Calculated properties

Ba2LaRhO6 in Fm-3m, #225; r²SCAN; bulk modulus 133 GPa
Y7Mg2Co2 in Imm2, #44; r²SCAN; elastic constant (C11) 75.2 GPa; elastic constant (C12) 28.6 GPa; elastic constant (C13) 28.7 GPa; elastic constant (C22) 72.3 GPa; elastic constant (C23) 34.5 GPa; elastic constant (C33) 62.7 GPa
tsumoite (bismuth monotelluride); r2SCAN+rVV10; band centre from the Fermi level (filled shells, Te 5p) -3.00 eV
ZnMnP2O7 in P-1; r2SCAN+U; energy above hull 8 meV/atom; density 4.01 g/cm³
Co3Ga in Immm; r²SCAN; field gradient Vzz (Ga) 2.56 ×10²¹ V/m²; field gradient's asymmetry (Ga) 0.96; quadrupole coupling size (Ga) 10.6 MHz; highest NQR line (Ga) 6.04 MHz
Ba4TiRu3O12 in R-3m, #166; r2SCAN shifted to the HSE06 gap; theoretical onset above band gap 0.15 eV; onset of direct absorption at 10 per μm 1.58 eV; direct absorption at 589 nm 7.8 per μm; efficiency of an ideal solar cell 0.5 μm thick by direct absorption 28.2 %
FrK2Cu3P2 in R-3m, #166; r2SCAN+rVV10; hole mass (in the ab plane) 0.86 m_e; hole mass (along c) 1.5 m_e
Nb3Rh2Au in P4/mmm, #123; r²SCAN; states at the Fermi level 0.85 per eV per atom
V4Rh5Zn in P4/mmm; r²SCAN; states at the Fermi level per eV per atom of its element (V 3d) 1.07; states at the Fermi level per eV per atom of its element (Rh 4d) 0.36; states at the Fermi level per eV per atom of its element (Zn 3d) 0.012
La6As2SeS3 in C2/m, #12; r2SCAN+rVV10; unscreened plasma energy of free electrons 3.82 eV; least unscreened plasma energy over polarisations 3.66 eV; lowest plasmon 1.72 eV; width of clear window above plasmon 0.00 eV; sunlight absorbed by an opaque piece 52 %; daylight through a 10 nm film 74 %
La2HfN2Te2 in I4/mmm, #139; r²SCAN; bulk over shear modulus 1.27; longitudinal sound speed 4.01 km/s; transverse sound speed 2.49 km/s; mean sound speed 2.74 km/s; Debye temperature 287 K; minimum lattice thermal conductivity 0.62 W/(m K)
RbLiBrCl in Cmcm, #63; r2SCAN+rVV10; field gradient Vzz (Rb) -0.29 ×10²¹ V/m²; field gradient's asymmetry (Rb) 0.09; quadrupole coupling size (Rb) 0.948 MHz; highest NQR line (Rb) 0.475 MHz; field gradient Vzz (Li) -0.007 ×10²¹ V/m²; field gradient's asymmetry (Li) 0.32
LaPt2Ga in Pnma, #62; r²SCAN; quadrupole coupling size (Ga) 19.3 MHz; highest NQR line (Ga) 10.9 MHz
Li5BrO6 in C2/m, #12; r²SCAN; distance to the next valence band 0.06 eV
Zr6AsS2 in Pnnm; r²SCAN; mean Bader basin volume (Zr) 17.9 Å³; mean Bader basin volume (As) 23.6 Å³; mean Bader basin volume (S) 21.0 Å³
BaGa2Si2 in Cmcm, #63; r²SCAN; plasma frequency 2.13 eV; rms Fermi velocity 5.18 ×10⁵ m/s; resistivity times mean free path 60.0 ×10⁻¹⁶ Ω m²; lowest plasma frequency 1.78 eV; highest plasma frequency 2.42 eV; resistivity times mean free path along best axis 49.5 ×10⁻¹⁶ Ω m²
Mn4As6S3 in R3m, #160; r²SCAN; elastic constant (C11) 87.0 GPa; elastic constant (C12) 39.1 GPa; elastic constant (C13) 26.6 GPa; elastic constant (C33) 89.5 GPa; elastic constant (C44) 29.2 GPa; elastic constant (C14) 5.6 GPa
LaRuIrP2 in P4/nmm; r²SCAN; states at the Fermi level per eV per atom of its element (La 5d) 0.37; states at the Fermi level per eV per atom of its element (La 4f) 0.049; states at the Fermi level per eV per atom of its element (Ru 4d) 0.37; states at the Fermi level per eV per atom of its element (Ir 5d) 0.19; states at the Fermi level per eV per atom of its element (P 3p) 0.16
Y2Mg in P4/mmm, #123; r²SCAN; bulk modulus 42 GPa
AcRuO4Cl in C2/m, #12; r²SCAN; distance to the next valence band of its spin 0.06 eV
Ag2Sb3Te3Se2 in I4/mmm, #139; r2SCAN+rVV10; states at the Fermi level 0.30 per eV per atom
Cm6OsO12 in R-3, #148; HSE06; theoretical least direct gap 0.10 eV
Zr3RuS6 in R-3; r²SCAN; reflectance (450 nm) 30 %; reflectance (550 nm) 29 %; reflectance (633 nm) 30 %; reflectance (650 nm) 31 %
PtCu3Zn6 in P21/m, #11; r²SCAN; volume 13 Å³/atom